Calculated properties

According to r2SCAN+SOC, AgCu2Zn3 [P4/mmm] has a density of electronic states g(E) within roughly 0.2 eV on either side of the Fermi level of 0.237 states/eV per atom. According to LDA, a (1 1 0) slab of Ti2FeIr [Fm-3m] (8.5 Å slab) has a density of electronic states g(E) within roughly 0.2 eV on either side of the Fermi level of 0.608 states/eV per atom and a largest local magnetic moment (spin contribution) of 0.000 μ_B.